[HSE06+SOC] interstitial carbon occupying a film void with no near neighbours (site 1) in model 4 of the amorphous Ti0.33Si0.67-on-silicon contact: segregation energy relative to the bulk = 0.756 eV, electron barrier height shift = -0.0948 eV